formula & symmetry & method & remark & relative energy taking the P6/mmm atomic ordering with 60% unlike-species pairs as zero [meV atom⁻¹] \\
\hline
Ru3GaGe2 & P63/mmc & HSEsol & doubtful: it includes the strain energy of another functional's geometry & 106.6 \\
Pd$_{3}$InSn$_{2}$ & P-6m2, no. 187 & RPA@r2SCAN & - & 59.79 \\